Q: What does SG4 give for monoclinic ordered Sn0.375Ge0.25Si0.375 in #8?
A: The energy of mixing from Ge5Si3 and Sn5Si3 in the Cm structure is 26.93 meV/atom.